α-cristobalite SiO2(101) at a hydroxyl coverage of 4.9 nm⁻² (one OH per silanol Si), reaction OH* + AcOH → OAc* + H2O (surface group's replacement), simulation box cross-sectional area: 1.63 nm2 | r²SCAN+rVV10 | highest occupied level of the slab (before the step, relative to vacuum) -8.31 eV | lowest unoccupied level of the slab (before the step, relative to vacuum) -1.59 eV | change in the cell's outward dipole (at the transition state, from the surface before the step) 0.48 e Å
hydroxylated monoclinic HfO2(-111), with 2.3 terminal OH and 2.3 bridging OH per nm², surface O atom (bonded to 3 Hf, and to S of the adsorbate; 1.0 Å below the adsorbate-free surface's top heavy atom) beside intact adsorbed SO2, coverage 0.76 per nm² | HSE06 ΔSCF on r²SCAN+rVV10 geometries (remark: its lab check passed, but had no case like this) | core-level O 1s binding energy (from the vacuum level of the adsorbate-free surface, calibrated to one measured line) 537.07 eV | core-level O 1s binding-energy shift (relative to the substrate's own line) 1.87 eV